DFT results

crystal & case & method & remark & magnitude of the largest atomic moment opposing the main one, in its PAW sphere [Bohr magnetons] & largest magnitude among the atomic moments, PAW sphere [Bohr magnetons] \\
\hline
one Ne atom on free-standing monolayer 1H-MoS2 with a vacancy of one Mo and three of its S neighbours (cut from the upper face) & at the penetration transition state & rev-vdW-DF2 on r²SCAN+rVV10 geometries & the defect has reconstructed, with an atom moved to another site & 0.19 & 0.20 \\
one N2 molecule on free-standing graphene with a divacancy & at the penetration transition state & RPBE-D3(0) on r²SCAN+rVV10 geometries & bonds of the sheet break open; the gas bonds to the opening on its way, and may stay there; the molecule splits and forms again on the way; the molecule can also react with the sheet & 0.38 & 0.39 \\